Calculated properties

[RPBE] O at the [1-100](11-22) STGB in hcp Ru (tilt axis [1-100], boundary plane (11-22)), one solute per 0.95 nm² of boundary area (remark: the same calculation in r2SCAN missed its lab check): solute trapping energy at the most stable trap site relative to an interstitial site in bulk Ru, negative if trapped = -0.59 eV
[RPBE] carbon segregated at the Ru(0001)∥Ta-terminated WC-type TaN(0001) coincidence interface, Γ = 1/1.01 atoms/nm², 16:13 interface supercell, twisted by 13.9°, TaN lattice strained 2.2% and 2.2% (remark: not checked against measurements; an idealized interface, with no sites tried inside the TaN): solute trapping energy at the most stable trap site relative to an interstitial site in bulk Ru, negative if trapped = -2.11 eV
[r2SCAN] carbon at the coincidence-lattice interface between the (0001) face of Ru and the (001) face of TiN, Γ = 1/1.01 atoms/nm², 16:11 interface supercell, twisted by 4.3°, TiN lattice strained 3.1% and -0.2% (remark: not checked against measurements; an idealized interface, with no sites tried inside the TiN): solute trapping energy at the most stable trap site relative to an interstitial site in bulk Ru, negative if trapped = -0.91 eV
[r2SCAN] B at the coincidence interface of Ru(0001) with β-Si3N4(0001), lowest-energy interstitial position, area per solute 1.58 nm², commensurate at 25:3 surface cells, twist angle of 30°, in-plane strains of 2.6% and 2.6% in Si3N4 (remark: not checked against measurements; an idealized interface, with no sites tried inside the Si3N4): solute trapping energy relative to an interstitial site in bulk Ru, negative if trapped = -1.84 eV
[PBEsol] C impurity at the coincidence-matched Ru(0001)/Ta(110) (bcc) heterointerface, 0.76 nm² of interface per solute atom, supercell with 6:5 surface cells, rotation angle 19.5°, in-plane strains in Ta of 0.2% and -1.8% (remark: not checked against measurements; an idealized interface, with no sites tried inside the Ta): solute trapping energy at the most stable trap site relative to an interstitial site in bulk Ru, negative if trapped = -1.69 eV